Calculated properties

Pa2ThAgN5 [R3m] | r²SCAN | shear modulus 35 GPa | Young's modulus 98 GPa
Ag2Ga2Te3Se [C2] | r2SCAN+rVV10 | density 5.92 g/cm³ | energy above competing phases 9 meV/atom | cohesive energy 3.17 eV/atom
TaHfLaO6 [Pna2_1] | r²SCAN | magnetic moment 0.0 μB/atom
orthorhombic yttrium tungstate | r²SCAN | volume 21 Å³/atom
(111) HgAg3 surface [Pm-3m] | r²SCAN | work function 4.4 eV
Si4TeS2 [Pmn2_1] | r2SCAN+rVV10 | magnetic moment 0.0 μB/atom
Sn2CsGeSb3 [Pnma], temperature: 900, bands: hse06, carriers: electrons, doping: 19 | perturbation theory (r2SCAN) | electronic permittivity, as AMSET was given it 11.9
CaTe2 [Pnnm] | r²SCAN | magnetic moment 0.0 μB/atom